GdTeCl (P4/nmm); PBEsol; volume per atom 24.9 Å³ per atom
Be2SnGeP4 (#82); r²SCAN; m_h* (harmonic average over directions) 0.253 m_0
Cs2Ca2SbBi (P4mm); SevenNet-0 (machine-learned potential) (remark: doubtful: it relaxed to a cell whose proportions differ from the given one's by over 8%); volume per atom 45.7 Å³ per atom
CoAsS (Pmn21), +3.6% shear strain between [010] and [001]; PBEsol+DMFT; largest local d moment surviving at long times in the paramagnet 0.039 μ_B; maximum short-time (τ = 0) d-shell moment 1.323 μ_B